Sr2Y2Si2O (I4/mmm) by r²SCAN => d_NN(Y–O) 2.32 angstrom, d_NN(Sr–O) 2.89 angstrom, d_NN(Y–Si) 3.07 angstrom
intermetallic NpPd₅Al₂ (I4/mmm) by r²SCAN => d_NN(Pd–Al) 2.56 angstrom, d_NN(Np–Pd) 2.94 angstrom
lithium terbium selenide LiTbSe₂ (R3̄m) by r²SCAN => d_NN(Li–Se) 2.85 angstrom, d_NN(Tb–Se) 2.87 angstrom
intermetallic La₃AlSn₃ (C2/m) by r²SCAN => d_NN(Al–Sn) 2.81 angstrom, nearest-neighbour Sn–Sn distance 3.06 angstrom, d_NN(La–Sn) 3.30 angstrom
C₃H₁₂CuN₂O₉S (P1̄) by r2SCAN+rVV10 => d_NN(H–O) 0.98 angstrom, d_NN(N–H) 1.02 angstrom, d_NN(H–C) 1.09 angstrom, d_NN(C–O) 1.26 angstrom, d_NN(O–S) 1.47 angstrom, d_NN(Cu–O) 1.96 angstrom
intermetallic LaY₄Bi₅ (Immm) by r2SCAN+rVV10 => d_NN(Y–Bi) 3.14 angstrom, d_NN(La–Bi) 3.18 angstrom
C5H3CdN5O2 (P21/c) by r2SCAN+rVV10 => d_NN(C–H) 1.08 angstrom, nearest-neighbour N–N distance 1.15 angstrom, d_NN(C–O) 1.25 angstrom, d_NN(C–N) 1.33 angstrom, d_NN(Cd–N) 2.24 angstrom
barium manganese hydride BaMnH₉ (P6₃/mmc) by r²SCAN => d_NN(Mn–H) 1.50 angstrom, d_NN(Ba–H) 2.72 angstrom